DFT (r2SCAN) gives Ta3NbO4(AsO4)4 in P21 an E_form of -2.20 eV per atom. DFT (r2SCAN) gives SnNi6W in #25 a crystal density of 11.30 g/cc, a decomposition energy (negative if stable) of 51 meV per atom, an energy of cohesion of 4.95 eV per atom and a D(EF) of 0.77 per eV per atom. the study of a defect (r²SCAN+rVV10, along one configuration coordinate) predicts that the point defect P_S in Zn3HgS4 in #121 has an acceptor-related photoluminescence bandwidth (room temperature) of 0.30 eV and a defect electron-phonon coupling strength (Huang-Rhys S) of 9.3. DFT (r2SCAN) predicts that Al2Rh4CsSi2 in #123 has an E_form of -0.72 eV per atom.